With r²SCAN, we obtain for RhPtZnIn (Pmmm) a resistivity–mean free path product along the worst axis of 22.3 ×10⁻¹⁶ Ω m².